Calculated properties

Ag<sub>5</sub>PaS<sub>5</sub> [C2/m, no. 12] | DFT-r2SCAN | 4d-projected electron count per Ag site in the occupied bands: 9.8 | centre of gravity of the occupied Ag 4d states with respect to the top of the valence band: -3.86 eV | 6d-projected electron count per Pa site in the occupied bands: 2.7 | 5f-projected electron count per Pa site in the occupied bands: 1.8 | centre of gravity of the occupied Pa 5f states with respect to the top of the valence band: -1.95 eV | 3p-projected electron count per S site in the occupied bands: 4.7